Simulation summary

Ge2 Sn2 Y5 (Cmce) / r2SCAN / calculated energy gap 0.00 eV
Fe1 Ge1 O4 Zn1 (P4₁22) / r2SCAN+U / calculated energy gap 1.16 eV
N1 Ta1 Ti1 (P4/mmm) / HSE06 / calculated energy gap 0.00 eV
Ag4 In7 Zn1 (P-3m1) / r2SCAN / calculated energy gap 0.00 eV
rock-salt PbTe (Fm-3m) / HSE06 / calculated energy gap 1.15 eV; vs experiment: band gap = 0.3 eV (rock-salt)
Al1 La1 Pd1 Si2 (I-4m2) / HSE06 / calculated energy gap 0.00 eV
Pt1 Te4 V1 (P2/m) / r2SCAN+rVV10 / calculated energy gap 0.00 eV
Cs2 F6 Se1 (P-3m1) / HSE06 / calculated energy gap 5.49 eV